Task: estimate the RPBE result for W3MnCo4P4 in Pm.
Answer: calculated band gap 0.00 eV

Q: What does DFT-LDA give for CoNi3Si8 in Cmmm ((001) plane strained biaxially by +0.5%)?
A: The calculated band gap is 0.00 eV.